DFT-r2SCAN run on Y2ZnAl (space group P4/mmm) (remark: metallic, and in good metals electrons carry most of the heat) finished: electronic thermal conductivity by Wiedemann Franz at 300 K = 22 W/(m K), bulk over shear modulus = 1.52, longitudinal sound speed = 5.06 km/s, transverse sound speed = 3.00 km/s, mean sound speed = 3.32 km/s, Debye temperature = 347 K, minimum lattice thermal conductivity = 0.76 W/(m K)
DFT-r2SCAN run on BaCu3S3 (space group Pm-3n, no. 223) finished: shear modulus = 11.5 GPa, Young's modulus = 32.9 GPa, Poisson ratio = 0.43, density = 5.21 g/cm³, hydrostatic bulk modulus = 77.5 GPa, universal anisotropy index = 0.43